DFT results

| Crystal | Symmetry | Theory | Calculated band-gap energy [eV] |
|---|---|---|---|
| Zn3Se2S | Cmc2_1 | mBJ | 3.2 |